{"compound": "monoclinic Ca₂ScSbO₆", "space_group": "P2₁/c", "system": "(010) slab, 8.5 Å film", "method": "r2SCAN+D3(BJ)-ATM", "surface energy σ [J/m²]": 1.69}
{"compound": "Pt5Cu4", "space_group": "I4/mmm", "system": "(110) surface, 11.4 Å film", "method": "PBEsol", "surface energy σ [J/m²]": 2.06}
{"compound": "tetragonal TaPd", "space_group": "P4/mmm", "system": "(110) slab, 9.8 Å film", "method": "r2SCAN-L", "remark": "doubtful: it includes the strain energy of another functional's geometry", "surface energy σ [J/m²]": 2.32}
{"compound": "Ti2Sn", "space_group": "Pnma", "system": "(001) surface, 12.8 Å film", "method": "PBEsol", "surface energy σ [J/m²]": 1.93}